Computed values

Crystal & Space group & System & Functional & Result \\
\hline
AuPb2I7 & No. 2 & - & r²SCAN+rVV10 & calculated energy band gap 0.98 eV \\
WOF4 & No. 79 & - & r²SCAN+rVV10 and r²SCAN & maximum thickness-shear electromechanical coupling coefficient k² 8.4 %; maximum effective transverse piezoelectric coefficient e31,f 0.55 C/m²; highest figure of merit for piezoelectric energy harvesting 7.8 GPa \\
In4RhCa & No. 51 & - & HSE06 + SOC & intrinsic σ/τ at 300 K 300 ×10¹⁸ per Ω m s; intrinsic σ/τ at 600 K 300 ×10¹⁸ per Ω m s; intrinsic σ/τ at 900 K 300 ×10¹⁸ per Ω m s \\
TiCsBr3 & No. 12 & - & r²SCAN+U+rVV10 and HSE06 & ε_inf 3.33; phonon contribution to the static permittivity 3.29; index of refraction (n) 1.82; birefringence 0.149; normal-incidence reflectivity from ε∞ 0.085; electronic polarizability 16.8 Å³ per formula unit \\
MgZn2As2O8 & No. 14 & p-type conduction & r²SCAN + SOC & Seebeck coefficient (1e+18 cm⁻³ doping, 900 K) 827 uV/K; Seebeck coefficient (1e+19 cm⁻³ doping, 900 K) 629 uV/K; Seebeck coefficient (1e+20 cm⁻³ doping, 900 K) 430 uV/K; Seebeck coefficient (1e+21 cm⁻³ doping, 900 K) 230 uV/K \\
Lu2C3N6 & No. 167 & p-type conduction & HSE06 + SOC & Seebeck coefficient (1e+18 cm⁻³ doping, 300 K) 739 uV/K; Seebeck coefficient (1e+19 cm⁻³ doping, 300 K) 540 uV/K; Seebeck coefficient (1e+20 cm⁻³ doping, 300 K) 344 uV/K; Seebeck coefficient (1e+21 cm⁻³ doping, 300 K) 158 uV/K \\
VTmO3 & No. 62 & - & r²SCAN+U & rms vibrational amplitude of thulium along a single axis at T = 0 K 0.031 Å; rms vibrational amplitude of vanadium along a single axis at T = 0 K 0.035 Å; rms vibrational amplitude of oxygen along a single axis at T = 0 K 0.054 Å \\
Rh4AlSi3 & R3 & - & DFT (r2SCAN) & electrical resistivity along the a axis at 300 K 95 micro-ohm cm; ρc(300 K) 87 micro-ohm cm \\